- SiH₃CH₃ adsorbed on (112)-oriented, Si-terminated tetragonal MoSi₂ after prior adsorption of 12.1 O atoms/nm², slab cell with a surface area of 1.24 nm²: rev-vdW-DF2 (remark: the surface itself rearranges; the layer has a lower arrangement that the search missed; may include a further rebuilding of the surface) shortest bond from adsorbate H to surface Si 1.78 Å, C-H bond length within the adsorbate 1.10 Å, C-Si bond length within the adsorbate 1.86 Å, longest Si-H bond length within the adsorbate 1.56 Å